Simulation summary

formula & space group & system & functional & remark & result \\
\hline
tetragonal Cu$_{4}$Nb & I4/m, #87 & - & PBEsol & without LO-TO splitting & ω$_{max}$(Γ) 250 cm^-1 \\
cubic AgBaZn$_{2}$ & Fm$\bar{3}$m, #225 & - & MACE-MPA-0 (machine-learned potential) & - & V/N 25.7 A^3/atom \\
orthorhombic Ag$_{3}$Pt$_{5}$ & Amm2, #38 & on the lattice of Ag3Au5 & EAM (force field) & without LO-TO splitting & ω$_{max}$(Γ) 165 cm^-1 \\
rhombohedral C$_{2}$Hf$_{2}$V & R$\bar{3}$m, #166 & - & HSE06 & - & calculated energy band gap 0.00 eV \\